Relaxed structures from a DFT study of amorphous Ru45W30C25; melt-quenched

They can include metastable forms, forms that only their symmetry keeps from distorting, and reference structures, such as a clean host or a free molecule. Many lattices were held, and may come from another functional. Learned potentials proposed many of the starting structures, and made any amorphous part.

A cell of the glass (35 C, 63 Ru and 42 W atoms), relaxed in PBEsol with its volume free:
140
Lattice="12.0417 0 0 0 12.0417 0 0 0 12.0417" pbc="T T T"
Ru 3.507 0.142 0.019
Ru 5.93 7.807 0.328
W 11.103 6.1 0.441
Ru 3.874 9.548 0.47
Ru 6.558 10.316 0.459
W 6.232 0.924 0.577
C 10.715 2.102 0.75
C 10.51 8.193 0.762
Ru 10.988 0.043 1.041
W 1.873 5.196 1.03
Ru 0.112 9.615 1.045
Ru 3.804 6.874 1.083
W 9.365 9.947 1.066
C 0.848 11.529 1.083
Ru 8.414 5.255 1.221
Ru 4.208 4.25 1.311
C 7.497 8.676 1.304
Ru 12.02 3.556 1.49
C 0.617 6.876 1.517
Ru 1.452 1.27 1.623
C 7.834 1.68 1.735
Ru 6.73 3.331 1.756
Ru 4.081 1.771 1.939
Ru 2.285 10.892 2.232
W 9.522 2.877 2.269
Ru 5.98 5.857 2.283
W 4.896 11.241 2.344
W 1.96 8.156 2.398
C 3.683 9.483 2.471
C 10.978 10.554 2.455
Ru 8.806 0.185 2.63
Ru 11.211 7.84 2.691
W 8.193 7.347 2.884
Ru 7.271 9.919 2.92
W 10.235 5.386 3.015
W 5.16 8.186 3.023
Ru 2.368 3.442 3.115
Ru 0.691 5.64 3.311
Ru 6.369 1.286 3.448
Ru 11.353 0.452 3.64
Ru 3.475 5.943 3.612
Ru 7.868 4.554 3.8
W 0.06 2.583 3.866
W 5.164 3.772 3.889
Ru 9.666 9.84 3.864
Ru 0.325 10.041 3.898
C 6.214 11.314 3.943
W 2.427 0.751 4.023
C 4.378 1.577 3.968
C 9.751 7.73 4.163
C 9.553 11.961 4.449
C 1.914 4.726 4.527
W 3.045 9.843 4.5
C 6.95 2.844 4.739
C 3.628 2.566 4.752
Ru 6.454 6.63 4.814
W 8.833 1.93 4.878
Ru 1.546 7.849 4.868
Ru 10.29 3.97 4.991
Ru 7.731 11.431 5.226
C 4.812 5.422 5.288
W 6.023 9.459 5.281
Ru 4.85 11.989 5.294
W 9.101 6.368 5.621
W 4.068 7.485 5.576
W 11.104 8.478 5.598
C 2.695 11.498 5.736
Ru 1.921 2.969 5.804
C 11.891 3.016 5.958
C 7.404 7.806 5.998
W 10.72 11.243 6.02
Ru 6.479 4.236 6.197
Ru 2.065 5.714 6.163
W 0.862 0.656 6.393
C 11.066 6.629 6.438
Ru 1.252 10.064 6.562
W 6.708 1.525 6.661
Ru 4.411 2.746 6.704
W 8.545 9.299 6.672
C 8.717 1.67 7.033
Ru 3.955 10.024 6.982
Ru 10.662 1.928 7.144
W 11.549 4.753 7.166
W 8.734 3.874 7.361
C 2.568 3.983 7.442
W 4.369 5.342 7.432
W 3.429 0.474 7.539
Ru 5.854 8.192 7.467
Ru 7.294 6.217 7.563
W 0.52 7.491 7.681
W 6.371 10.88 7.705
Ru 2.941 7.743 7.789
Ru 8.895 11.618 7.835
Ru 9.796 7.343 8.014
Ru 10.978 9.796 8.048
C 1.526 11.603 8.089
Ru 1.016 2.638 8.339
C 10.075 5.296 8.477
Ru 1.805 5.311 8.727
C 4.808 9.27 8.797
Ru 11.859 0.321 8.902
Ru 5.393 1.351 8.936
W 6.245 3.878 8.906
W 8.411 1.617 9.182
C 3.489 6.463 9.248
W 1.612 9.691 9.236
W 3.448 3.176 9.259
Ru 8.573 9.292 9.252
W 10.622 3.369 9.391
C 8.339 3.632 9.438
Ru 5.508 6.406 9.592
Ru 4.282 10.998 9.728
W 2.317 0.855 9.836
W 8.464 5.647 9.809
Ru 11.408 6.219 9.824
C 0.711 7.786 9.807
C 11.724 10.467 9.808
C 10.224 1.339 10.147
C 9.596 7.518 10.065
Ru 6.327 9.058 10.137
Ru 3.733 8.289 10.305
W 7.005 11.648 10.266
W 9.849 11.282 10.402
C 5.175 0.635 10.832
C 6.966 7.084 10.752
W 11.124 8.71 10.804
Ru 0.675 4.353 10.95
Ru 3.4 5.247 10.917
C 2.761 10.357 11.001
W 12.024 1.886 11.186
Ru 7.56 3.31 11.242
Ru 0.858 11.332 11.204
Ru 4.957 2.812 11.272
Ru 1.447 7.379 11.651
Ru 10.147 3.883 11.772
W 6.026 5.183 11.769
Ru 2.457 2.748 11.915
W 8.6 7.541 11.924
C 8.296 11.253 11.886
Ru 8.875 1.182 11.953

A cell of the glass (35 C, 63 Ru and 42 W atoms), relaxed in PBEsol with its volume free:
140
Lattice="12.0039 0 0 0 12.0039 0 0 0 12.0039" pbc="T T T"
C 2.656 3.74 0.148
W 8.431 3.96 0.18
W 2.229 1.68 0.308
C 5.8 3.376 0.288
Ru 11.732 2.731 0.371
C 2.118 6.75 0.462
W 3.768 8.109 0.461
C 5.136 6.531 0.58
W 5.004 0.525 0.653
C 8.499 1.721 0.679
W 11.009 9.485 0.688
C 8.952 9.839 0.764
Ru 9.655 11.786 0.896
W 7.093 10.547 1.1
Ru 8.475 6.563 1.151
Ru 10.606 4.842 1.287
Ru 6.297 5.056 1.357
Ru 6.246 8.134 1.353
Ru 0.142 6.889 1.646
Ru 1.569 10.497 1.552
Ru 6.823 2.402 1.714
C 10.21 7.761 1.716
Ru 4.217 3.021 1.752
Ru 2.21 5.141 1.903
Ru 4.306 10.253 1.851
Ru 0.07 0.645 2.153
W 9.686 2.356 2.309
C 11.681 2.783 2.511
Ru 2.366 8.107 2.543
Ru 1.637 2.794 2.639
Ru 4.476 6.284 2.606
Ru 2.939 0.575 2.672
Ru 8.012 0.265 2.806
W 9.084 9.314 2.788
Ru 8.436 4.621 2.926
Ru 11.871 9.025 3.176
W 5.542 0.574 3.251
C 2.588 9.993 3.251
C 5.595 2.675 3.401
W 10.088 6.553 3.423
Ru 6.453 10.005 3.531
C 2.75 6.132 3.626
Ru 7.099 7.227 3.588
Ru 11.712 4.449 3.698
Ru 10.29 11.283 3.829
Ru 4.657 8.287 3.944
W 5.96 4.599 4.045
Ru 3.368 4.221 4.112
W 0.989 11.322 4.138
C 9.353 1.219 4.211
W 0.845 6.688 4.186
Ru 7.678 2.486 4.268
C 8.809 7.94 4.372
Ru 3.967 10.792 4.5
C 3.955 0.803 4.678
Ru 11.234 1.859 4.652
C 7.873 4.904 4.879
W 2.298 1.964 4.993
Ru 1.88 9.028 4.955
Ru 9.721 4.138 5.284
W 10.515 8.915 5.347
W 7.672 11.897 5.287
W 5.219 2.31 5.477
C 5.966 10.556 5.479
C 0.722 0.707 5.596
W 3.312 6.767 5.607
W 7.694 9.156 5.722
C 9.303 10.595 5.682
Ru 8.688 6.535 5.874
W 6.011 6.806 5.876
C 0.349 9.88 5.989
Ru 1.572 4.556 6.134
Ru 9.134 1.808 6.33
W 11.374 6.306 6.34
C 1.336 6.93 6.274
Ru 4.577 4.792 6.382
Ru 4.826 9.139 6.399
W 11.156 11.502 6.397
C 10.969 2.852 6.484
C 11.527 4.211 6.52
C 6.983 1.472 6.692
W 7.329 3.831 6.653
Ru 3.899 0.311 6.772
Ru 1.768 10.999 7.006
C 7.446 7.661 7.174
W 0.713 1.851 7.273
Ru 3.203 2.727 7.404
Ru 6.198 11.339 7.41
Ru 2.259 8.368 7.451
Ru 11.646 8.823 7.67
Ru 8.891 10.714 7.744
C 2.336 4.569 8.01
W 9.623 4.987 8.019
Ru 4.527 7.078 8.18
W 5.561 2.115 8.299
W 6.899 5.983 8.335
W 9.288 7.762 8.258
Ru 0.216 4.467 8.417
C 0.781 0.1 8.478
Ru 10.395 2.453 8.525
W 8.042 1.006 8.553
C 6.28 4.017 8.578
W 6.725 9.08 8.565
W 4.023 10.336 8.575
Ru 4.344 4.569 8.958
C 1.075 8.026 9.146
Ru 10.893 11.784 9.134
W 2.772 0.762 9.157
Ru 2.127 6.148 9.282
Ru 11.402 6.755 9.35
Ru 8.092 3.47 9.355
C 8.628 9.513 9.386
C 5.058 8.571 9.537
W 1.224 10.2 9.474
Ru 5.339 0.154 9.9
Ru 0.41 1.686 9.994
W 2.252 3.483 9.951
Ru 3.19 8.372 10.031
Ru 10.569 9.268 9.988
Ru 8.468 6.117 10.343
C 0.225 3.588 10.435
Ru 10.382 4.303 10.514
Ru 8.274 11.307 10.511
Ru 6.248 4.593 10.741
Ru 5.966 7.171 10.669
W 9.807 1.614 10.939
Ru 4.466 2.613 10.89
C 3.691 0.712 11.034
C 10.276 11.146 10.998
Ru 7.154 1.747 11.139
W 8.099 8.578 11.228
Ru 5.436 9.763 11.209
W 0.917 8.013 11.291
W 2.927 10.822 11.43
W 3.653 5.448 11.456
C 6.542 11.742 11.465
W 0.822 5.218 11.626
C 0.853 10.035 11.62
W 10.445 6.96 11.673
W 0.11 11.95 11.734

A cell of the glass (35 C, 63 Ru and 42 W atoms), relaxed in PBEsol with its volume free:
140
Lattice="12.029 0 0 0 12.029 0 0 0 12.029" pbc="T T T"
Ru 8.024 1.017 0.135
Ru 11.841 2.037 0.057
W 5.13 9.2 0.127
Ru 10.662 11.821 0.079
C 3.656 2.651 0.158
Ru 9.468 3.343 0.287
Ru 11.302 6.32 0.316
Ru 1.292 8.022 0.383
Ru 8.645 6.071 0.496
Ru 5.996 6.67 0.543
Ru 7.826 8.511 0.573
C 0.567 0.147 0.722
Ru 3.552 6.855 0.931
W 5.49 2.198 1.098
C 7.566 2.838 1.125
Ru 10.315 9.326 1.073
C 6.433 0.246 1.264
W 2.155 1.404 1.442
W 0.105 4.128 1.447
C 9.859 7.428 1.494
C 10.702 2.502 1.65
Ru 0.537 10.372 1.69
W 4.522 11.458 1.698
W 2.955 3.954 1.764
W 8.607 11.037 1.819
Ru 1.462 6.144 2.014
C 4.84 9.36 2.2
W 2.777 9.103 2.306
Ru 5.364 4.885 2.369
W 8.833 1.67 2.498
W 11.74 0.79 2.672
Ru 9.883 5.795 2.736
Ru 7.34 6.707 2.659
W 11.751 7.782 2.715
Ru 6.747 9.558 2.653
W 7.744 4.11 2.811
C 3.393 5.798 2.93
Ru 4.818 7.443 3.185
Ru 9.098 8.39 3.328
C 9.638 0.003 3.384
Ru 6.471 0.445 3.359
Ru 3.916 1.876 3.363
W 10.557 3.341 3.54
Ru 2.38 11.618 3.46
W 10.659 10.324 3.69
C 4.443 0.012 3.78
W 1.373 3.046 3.756
C 0.48 11.314 3.987
C 7.509 2.121 4.057
Ru 0.145 5.354 4.074
Ru 1.026 9.365 4.171
W 4.761 10.114 4.381
Ru 3.709 4.349 4.488
W 2.342 6.84 4.471
C 3.213 8.715 4.454
Ru 8.193 10.765 4.503
C 11.908 1.92 4.555
C 0.286 7.4 4.735
C 10.101 4.933 4.773
W 6.249 5.723 4.883
Ru 6.923 8.32 4.884
W 5.868 2.944 4.998
Ru 8.66 6.34 5.013
W 10.119 1.062 5.126
C 2.929 2.569 5.126
W 8.505 3.532 5.445
W 3.672 0.464 5.779
Ru 4.433 7.669 5.861
Ru 9.596 8.833 5.885
Ru 7.409 0.82 6.002
Ru 11.377 3.536 6.022
C 3.439 5.931 6.022
Ru 0.074 11.142 6.035
Ru 1.285 1.65 6.105
Ru 10.965 6.371 6.06
Ru 2.643 10.011 6.088
W 1.742 4.623 6.318
C 5.434 1.536 6.474
W 0.387 8.446 6.606
C 4.547 10.696 6.553
W 6.51 10.07 6.694
C 7.902 8.457 6.843
C 1.867 11.854 6.844
Ru 5.035 5.087 6.989
W 3.713 2.89 7.08
Ru 9.687 11.52 7.056
C 10.879 9.851 7.174
Ru 7.645 5.135 7.33
C 7.704 11.463 7.512
Ru 9.42 2.194 7.6
Ru 2.426 6.91 7.613
Ru 6.419 7.451 7.673
Ru 6.378 2.81 7.766
C 2.062 8.883 7.758
C 11.239 6.895 7.907
W 5.279 0.144 8.097
W 11.71 0.948 8.075
W 10.439 4.729 8.098
W 9.125 7.072 8.088
W 4.16 9.143 8.08
Ru 0.923 3.293 8.358
C 8.467 3.754 8.525
W 1.069 10.612 8.512
W 2.547 0.881 8.565
W 8.666 9.624 8.57
C 11.028 2.818 8.908
Ru 11.175 8.75 8.913
C 2.86 2.864 9.027
Ru 3.246 4.787 9.119
Ru 7.982 0.213 9.297
C 5.448 8.107 9.321
Ru 5.947 4.876 9.433
C 6.349 1.374 9.454
Ru 0.194 6.417 9.578
Ru 6.285 9.908 9.622
Ru 10.593 11.236 9.579
C 2.189 6.427 9.652
Ru 3.53 10.912 9.739
Ru 2.052 8.528 9.862
W 4.717 2.5 10.044
Ru 8.652 5.201 10.024
Ru 7.645 2.784 10.084
W 10.035 1.688 10.32
W 6.992 7.138 10.32
W 4.183 6.911 10.391
W 11.438 4.175 10.572
C 7.925 8.965 10.567
Ru 1.139 0.165 10.726
Ru 9.589 7.761 10.714
W 1.967 2.936 10.945
C 11.689 7.858 10.911
Ru 0.014 9.853 11.137
Ru 8.562 10.666 11.201
W 5.924 11.875 11.183
Ru 1.773 5.429 11.507
Ru 3.589 0.692 11.551
C 3.246 8.446 11.571
W 4.438 4.607 11.674
Ru 6.899 4.324 12.013
Ru 2.536 10.298 12.008
